Formula & Space group & Case & Theory & Remark & Work function Φ [eV] \\
\hline
hexagonal Pd2ScSn & P63/mmc & (10-10) slab, 3.9 Å thick & HSE06 & - & 3.8 \\
tetragonal Mo5Ta3 & I4/mmm & (100) slab, 6.7 Å thick & HSE06 & - & 4.7 \\
orthorhombic In4LaRu & Pmma & (001) slab, 14.8 Å thick & r2SCAN & - & 3.3 \\
orthorhombic Mg2Pd3Pt & Cmmm & (100) slab, 4.0 Å thick & optB88-vdW & - & 4.7 \\
ScRhPtIn & - & (100) film, about 11 Å thick, with Sn for the outermost In & PBEsol & - & 4.0 \\
monoclinic FeNb2S6 & C2/m & freestanding sheet, 2-layer slab & r2SCAN & - & 5.6 \\
tetragonal Cu2HfSc3 & P4/mmm & (110) slab, 6.8 Å thick & HSEsol+SOC & - & 3.4 \\
HRhS2 & - & P incorporated on the S sublattice (4-fold site) in a sheet, 1/16 substitution & PBEsol & doubtful & 5.3 \\